clean (110) surface of tantalum, surface Ta atom (bonded to 10 Ta, and to 2 C of the adsorbate; 0.1 Å above the adsorbate-free surface's top heavy atom) beside intact adsorbed HfCp(NMe2)3, coverage 0.81 per nm² by r2SCAN+rVV10 (remark: partly dissociated, with a bond stretched by over 18%) -> shortest Ta–Ta bond length 2.80 Å, upper end of the Ta–Ta bond-length range 3.43 Å, minimum Ta–C bond distance to the adsorbed species 2.56 Å, d_max(Ta–C_ads) 2.63 Å